crystal, symmetry, case, functional, remark, result, measured
tetragonal GaAlSb2, P-4m2, at 2 GPa, PET-OMAD-S+D3(BJ) (machine-learned potential), -, "minimum optical phonon frequency ω_min at the Γ point (imaginary modes negative) 47.64 1/cm; orientation-averaged phonon thermal conductivity at 300 K 24.70 W/m·K; in-plane (⊥ c) lattice thermal conductivity at 300 K 24.83 W/m·K; c-axis phonon thermal conductivity κph at T = 300 K 24.43 W/m·K; κl,avg (300 K, no isotope scattering) 25.23 W/m·K", -
cubic barium dichloride, -, -, DFT-PBEsol, -, incompressibility 34 GPa, BaCl2 (Pnma): bulk modulus = 47.2 GPa
hexagonal diamond Si, P63/mmc, -, DFT-PBEsol, -, computed Eg (direct) 0.960 eV, "Si (Fd-3m): smallest direct gap = 3.4 eV (298 K, at Γ)"
HgMgS2, P3m1, -, DFT-PBEsol, doubtful, εs 12.3, -